The (010) surface of MgZn3S4 (space group Cm) (9.6 Å film) was studied in HSE06, where its mean NN distance equals 2.315 Å, its separation of the film's two opposite outermost atomic planes equals 8.113 Å and its shortest nearest-neighbor distance equals 2.248 Å.
Cs3BP2 (space group C2/c, no. 15) was studied in HSE06, where its theoretical smallest direct gap equals 2.453 eV.
A strontium-on-barium substitution (Sr_Ba) in Ba2Pd3AuIn4 (space group C222, no. 21) (1 in 6) was studied in rev-vdW-DF2 (remark: doubtful: it includes the strain energy of another functional's geometry), where its substitution energy E_sub equals 0.09 eV.
A lanthanum-on-strontium substitution (La_Sr) in Sr2VPO7 (space group Cm, no. 8) (1 in 6) was studied in r2SCAN, where its lattice parameter a equals 7.413 Å, its b-axis lattice constant equals 9.635 Å, its lattice parameter c equals 4.875 Å, its average distance from the impurity site to the 6 nearest atoms equals 2.426 Å and its per-atom volume change ΔV/V0 equals -0.229 %.
Within MACE-MPA-0 (machine-learned potential), Rh8FeCo (space group Cmmm, no. 65) is found to have a volume per atom of 13.8 Å^3/atom.
Within PBEsol, neutral aluminum on the indium site (Al_In) (site 1 of 2) in InGa2AlP4 (space group Amm2, no. 38) (32-atom cell, from the pure elements) is found to have a formation energy E_f of -0.82 eV.
Within PBEsol, AuHgS (space group C2/m, no. 12) is found to have a theoretical energy gap of 0.36 eV.
The (100) facet of HfTiCu3 (space group P4/nmm, no. 129) (9.5 Å film) was studied in LDA, where its WF equals 3.68 eV.